1. monoclinic SrNi(CN)4·5H2O [#12]: r²SCAN+rVV10 elastic tensor component C44 0.8 GPa, elastic tensor component C55 2.7 GPa, elastic tensor component C66 8.7 GPa, elastic tensor component C15 -8.4 GPa, elastic tensor component C25 -2.1 GPa, elastic tensor component C35 -3.3 GPa